compound	system	functional	remark	result
aqueous Si-O scission with the HF/H3O⁺ pair as the etchant (Si(OSiH3)2F-OSiH3 cluster for SiO2)	associative route in 1 M pre-associated etchant with 3 extra explicit solvent waters	ωB97M-V/C-PCM//B3LYP-D4	this method missed its lab check; in ωB97M-V/SMD it lies below a neighboring minimum, so is no barrier from that side	ΔG‡ for Si-O bond cleavage via TS3 measured from the separated reactants at 25 °C 50.3 kJ mol⁻¹
amorphous In-Ga-Zn-O (In:Ga:Zn = 4:2:3)	Ga atom (bonded to 4 O; 2.96 Å from the defect) at interstitial H (charge -1; as H on metal; nearest metals In at 1.7 Å, In at 2.1 Å, Zn at 2.9 Å, Ga at 3.0 Å and In at 3.1 Å)	LAK on r2SCAN geometries	such values missed their lab check; a learned potential made the glass; usually not the lowest form at this charge	⁷¹Ga quadrupolar coupling constant C_Q 18.2 MHz
CO adsorbed on the Rh(211) surface with 5.6 preadsorbed CO per nm²	1.07 nm² of surface per periodic cell	rev-vdW-DF2	-	nearest-neighbour C_ads–Rh_surf distance 2.00 Å; d(C–O) in the adsorbate 1.17 Å
thermal ALD of ruthenium on Ru(0001) with RuCp(CO)2Et as the precursor and NH3 as the co-reactant	doses: 10 Pa for 2 s then 100 Pa for 10 s, with 5 s purges	a mean-field microkinetic model on RPBE//rev-vdW-DF2 (worse than guessing on published processes)	this model missed its lab check; the model has no sink for the precursor's carbon, so any that stays limits growth; no growth of Ru, with solid C favoured; that may be false, as this functional puts deposition too far uphill	net Ru gain per ALD cycle at a substrate temperature of 400 °C 0.0082 atoms/nm²